DFT results

amorphous In-Ga-Zn oxide (In:Ga:Zn = 3:1:2), O atom (bonded to 1 Ga and 3 Zn; 3.49 Å from the defect) at interstitial H (charge -1; as a hydroxyl; nearest metals Ga at 2.3 Å, Zn at 2.5 Å, In at 2.6 Å, In at 2.8 Å and Zn at 2.8 Å)
functional: DFT-r2SCAN
remark: not checked against measurements; a learned potential made the glass; it may ionize in a larger cell; metals trap two of the electrons, and in HSE06 such forms are almost never as stable as charge +1; without the cell's charged background, about 0.2 eV higher per unit of positive charge; with the core hole its sign may differ
initial-state O 1s core-level binding energy shift relative to the O average in the defect-free film: 0.53 eV
initial-state O 1s core-level shift (CLS) from the same atom's binding energy in the pristine structure: 0.09 eV

a-HfO2 (6.7 OH/nm²), intact adsorbed Si2Cl6, coverage 0.84 per nm²
functional: r²SCAN on r²SCAN+rVV10 geometries
remark: one small patch, and a learned potential made the glass; at best metastable, as a reacted form is lower
ΔVL on adsorption with respect to the adsorbate-free substrate: 1.47 eV

bare Ir(111), band of the antisymmetric deformation of CH3 bonded to Si (6 modes per cell) at the reacting site before the step SiMe3* → SiMe2* + Me* (earlier: SiMe3(NMe2) dissociates at its bond to NMe2), 1.0 nm² cell
functional: r²SCAN+rVV10
remark: not checked against measurements
infrared intensity per cell for polarization perpendicular to the surface: 1.3 km/mol

gas-phase ion-pair formation e⁻ + WHEt5 → WHEt4⁺ (rearranged) + C2H5⁻ + e⁻
functional: PBE0-D3(BJ)//ωB97X-D3(BJ)
remark: not checked against measurements; a ground state's spin is unsure
thermochemical reaction threshold ΔE(0 K): 7.86 eV

diamond cubic Si (Fd-3m), Te on Si's site next to Te on Si's site, charge 0, atom: Te with 3 Si at 2.57 to 2.58 Å, part of the defect
functional: r²SCAN ΔSCF
remark: such values missed their lab check, which had only other elements; one k-point can split like atoms by about 0.3 eV
initial-state term of ΔEB(Te 3d) (reference: Te on the Si site, defect charge +2): -1.42 eV

wurtzite GaN, osmium on the gallium site, charge +3, spin 1, about C3v symmetry, nucleus: Ga with 4 N at 1.93 to 2.00 Å, 5.18 Å from the atom with the most spin
functional: DFT-HSE06
⁶⁹Ga nuclear quadrupole coupling eQV_zz/h: 17.4 MHz
EFG asymmetry parameter η: 0.00
local spin population from Voronoi analysis: 0.000 electrons

3C-SiC(001) (2×1), H-covered apart from the site, reaction NH2* → NH* + H* (decomposition of an adsorbed fragment; the group's H moves to a surface Si atom that is bonded to its site) at the two atoms of one dimer (Si-NH2 and bare Si), 1.52 nm² cell
functional: RPBE//r²SCAN+rVV10
remark: r2SCAN+rVV10 missed its lab check on barriers; other bonds change too; the reference surface relaxed to a lower form
backward reaction barrier: 0.49 eV

amorphous InGaZnO4 of low density (5.53 g/cm³), In atom (neighbours O at 2.05, 2.08 and 2.11 Å; H at 2.17 Å; nearest metal Zn at 2.68 Å; 1.96 Å from the defect) with the most spin in its sphere at an O vacancy holding one H (charge 0; as H on metal; the missing O was bonded to 2 In, 1 Ga and 1 Zn; nearest metals Ga at 1.8 Å, In at 2.0 Å, In at 2.5 Å, Zn at 2.6 Å and In at 3.2 Å)
functional: DFT-r2SCAN
remark: a learned potential made the glass; this form is never the stable one in HSE06
s-like net spin within the atom's PAW radius: 0.132 electrons
spin-up minus spin-down p occupancy of the atom's PAW sphere: 0.093 electrons
d component of the site-projected spin magnetisation (PAW sphere): 0.005 electrons

pristine (110) facet of Mo, ordered monolayer of the alcohol C8H18O (R-OH → RO* + ½ H2, R = octyl), 4.09 molecules per nm², 2 per cell
functional: rev-vdW-DF2
remark: this kind of calculation missed its lab check; such tilts were far too large
average chain tilt angle with respect to the surface normal: 42 degrees

bare Co(0001), ordered monolayer of the alkyne C12H5F17 (R-C≡CH → RCC* + ½ H2, R = 1H,1H,2H,2H-perfluorodecyl), 2.72 molecules per nm², 1 per cell
functional: BEEF-vdW on rev-vdW-DF2 geometries
remark: not checked against measurements; uncertain by about 0.2 μB
change in spin moment of the ferromagnetic slab upon adsorption: -1.2 μB per molecule

near-interface O interstitial in SiO2/Si(001), 2.8 Å into the Si from interface 1, bonded to 2 Si at charge 0
functional: HISS
remark: one site in one model; shallow levels aren't counted
stable defect charge state q from VBM to CBM of Si: 0.00 e

*CH3CH(CH3)OH → *CH3CH(CH2)OH + *H on CH2CHCH2*-precovered Ru(0001), 2.9 CH2CHCH2* nm⁻², 1.02 nm² cell
functional: harmonic transition-state theory on RPBE//rev-vdW-DF2
remark: may be too fast, as any rise to the separated fragments isn't counted; the reactant is unbound in this method, so this means little
log10(kf/s⁻¹) at 200 °C: 0.3
log10(kf/s⁻¹) at 300 °C: 2.4
log10(kf/s⁻¹) at 400 °C: 3.8

amorphous In-Ga-Zn-O (In:Ga:Zn = 1:4:1), O atom (bonded to 1 In, 1 Ga and 1 Zn; 3.20 Å from the defect) at an O vacancy (charge +2; the missing O was bonded to 2 Ga and 1 Zn; nearest metals Zn at 2.0 Å, Ga at 2.3 Å, Ga at 2.6 Å, In at 3.0 Å and Ga at 3.7 Å)
functional: DFT-r2SCAN
remark: not checked against measurements; a learned potential made the glass; includes a lasting rearrangement of the glass; without the cell's charged background, about 0.2 eV higher per unit of positive charge; with the core hole its sign may differ
initial-state O 1s core-level binding energy shift relative to the O average in the defect-free film: -0.77 eV
initial-state O 1s core-level shift (CLS) from the same atom's binding energy in the pristine structure: -0.11 eV

RC for the gas-phase protolysis Mo(N(CH3)2)4 + HCOOH → Mo(N(CH3)2)3(HCOO) + HN(CH3)2, singlet
functional: ωB97X-D3(BJ)
entropy with respect to the infinitely separated reactants (298 K, 1 bar): -155.9 J/(mol K)
total Hirshfeld charge of the reactant 1 fragment: 0.12 e

an O vacancy with added S near the interface of amorphous HfO2 on amorphous InGaZn4O7, 0.6 Å into the amorphous InGaZn4O7 from interface 1
functional: DFT-HSE06
remark: one site in one model; a nearby site is lower; a lower state of another sort isn't counted; includes a wider rearrangement of the stack; a lower structure may be missing; the passivant doesn't stay bonded at the defect; an unsure charge correction; not checked against measurements
energy required to remove the S atom to a free atom, with the Fermi level at the VBM of amorphous InGaZn4O7: 10.55 eV
dissociation energy for release of a free S atom, EF at midgap of a-InGaZn4O7: 5.60 eV

ScF3(100) at its sixfold site, ligand transfer F* + AlCl(CH3)2 → Cl* + AlF(CH3)2, which hands Cl to a top Sc atom (originally bonded to 6 F), 1.62 nm² cell
functional: HSE06-D3(BJ)//r²SCAN+rVV10
remark: not checked against measurements
reactant adsorption energy before reaction (negative means binding): -2.24 eV
reaction energy from the separated reactants to the separated products: -0.10 eV
energy of reaction from the isolated reactants to the adsorbed products, without desorption: -2.58 eV
desorption energy of the volatile product: 2.48 eV

amorphous In-Ga-Zn-O (In:Ga:Zn = 3:1:1), Ga atom (bonded to 5 O at 1.85 to 2.00 Å), defect-free, quenched sample 7
functional: HSE06 on r²SCAN geometries
remark: such values missed their lab check; a learned potential made the glass
⁷¹Ga quadrupole coupling constant (C_Q): -25.5 MHz

amorphous ternary oxide containing gallium and zinc in a mole ratio of 2 to 1, O atom (bonded to 1 Ga and 3 Zn; 3.35 Å from the defect) at interstitial H (charge -1; as H on metal; nearest metals Ga at 1.6 Å, Zn at 2.5 Å, Zn at 3.0 Å, Zn at 3.1 Å and Zn at 3.2 Å)
functional: DFT-r2SCAN
remark: such values missed their lab check; a learned potential made the glass; usually not the lowest form at this charge
¹⁷O NMR quadrupolar coupling parameter C_Q: 2.50 MHz
EFG asymmetry parameter η: 0.70

an O vacancy near the interface of SiO2 on Si0.75Ge0.25(001) strained to Si, 0.9 Å into the Si0.75Ge0.25 from interface 1, total charge 0, reaction: Si-Si + H2O → Si-OH + H-Si
functional: r²SCAN + harmonic transition-state theory
remark: one path at one site in one model; the bonds that change differ from those named; the reactants have a lower arrangement; only H's modes are counted, with one too many at the saddle; no tunnelling; not checked against measurements
kH/kD for the forward reaction at 125 °C: 1.7
kH/kD for the forward reaction at 400 °C: 1.3

clean monoclinic ZrO2(-111), ordered monolayer of the alcohol C4H10O (R-OH → RO* + H*, R = butyl, H* on a surface anion), 4.51 molecules per nm², 2 per cell
functional: rev-vdW-DF2
remark: this kind of calculation missed its lab check; such tilts were far too large; protons moved, so the layer isn't quite the equation's product
average chain tilt angle with respect to the surface normal: 19.5 degrees

Au_i in amorphous HfSiO4, charge +1, Fermi level at mid-gap, mean over cells' lowest sites
functional: HSE06 on r²SCAN geometries
remark: not checked against measurements; a learned potential made the glass
solution energy referenced to the isolated Au atom: -1.35 eV

α-cristobalite SiO2(101) with 4.9 single silanols per nm², Ga atom (bonded to 3 C, and to O of the surface) of intact adsorbed Ga(iPr)3, coverage 0.61 per nm²
functional: r²SCAN ΔSCF on r²SCAN+rVV10 geometries
remark: not checked against measurements
core-level Ga 2p3/2 binding-energy shift (relative to Ga bonded to 3 C in gaseous Ga(iPr)3): -1.15 eV
initial-state part of the Ga 2p3/2 shift (relative to Ga bonded to 3 C in gaseous Ga(iPr)3): -0.55 eV
final-state (screening) part of the Ga 2p3/2 shift (relative to Ga bonded to 3 C in gaseous Ga(iPr)3): -0.60 eV

anatase TiO2 supercell of 16 formula units with 1 Gd substituting for Ti and 1 F for O, lowest arrangement found, stress-free, space group Pm
functional: r²SCAN+rVV10
remark: not checked against measurements; functionals give different space groups; 4f levels left out
VBM O fraction: 0.96
Ti-projected weight of the conduction band edge: 0.97

Si on the Ru sublattice in an amorphous Al2O3 stack with Ru(0001) electrodes on both sides, in the electrode's outer plane at interface 1, at a site bonded to 1 O + 9 Ru, 10.5×10¹³ per cm²
functional: LAK
remark: one site in one model; only its sign was checked against measurements
electron injection barrier shift (positive = EWF increase): -0.11 eV